Simulation summary

formula & case & theory & remark & result \\
\hline
solid Zn(tmeda)(C3F5O2)(Et) (C3F5O2 has SMILES O=C([O-])C(F)(F)C(F)(F)F) & molecular crystal, space group P21/c, 4 formula units per primitive cell & r2SCAN+rVV10//rev-vdW-DF2 & the same calculation in rev-vdW-DF2 missed its lab check on differences between like compounds & static sublimation energy without vibrational contributions 137.3 kJ/mol; molar enthalpy of sublimation at T = 298 K, taken as the electronic sublimation energy minus 2RT 132.4 kJ/mol \\
sublimation of 1/2 mol of solid Ga2Br6 to give 1 mol of gaseous GaBr3 & molecular crystal, space group P21/c, 2 formula units per primitive cell & r2SCAN-D4//rev-vdW-DF2 & the same calculation in rev-vdW-DF2 missed its lab check on differences between like compounds & static sublimation energy without vibrational contributions 89.7 kJ/mol; enthalpy of sublimation at 298 K 84.8 kJ/mol \\